{"compound": "amorphous SiO2 with 4.1 OH per nm²", "system": "reaction O-H* + MoCp2H2 → O-MoH(C5H5)2* + H2 (MoCp2H2 = bis(cyclopentadienyl)dihydridomolybdenum) at a full inhibitor layer of bis(dimethylamino)dimethylsilane (bound by SiMe2(NMe2)2 + H* → SiC4H12N* + C2H7N; 2.1 per nm²), less one molecule per cell,, 1.45 nm² cell", "method": "rev-vdW-DF2//r2SCAN+rVV10", "remark": "not checked against measurements; a spectator ligand has slipped on or left its metal; includes a rearrangement of the surface; one patch of a glass that a learned potential made; the reference layer relaxed to a lower form; the slab has a lower form", "ETS − E(separated reactants) [eV]": 1.95, "activation barrier from the adsorbed state [eV]": 2.64, "ΔETS = ETS(with inhibitor) − ETS(without inhibitor), best site on each surface [eV]": 1.75}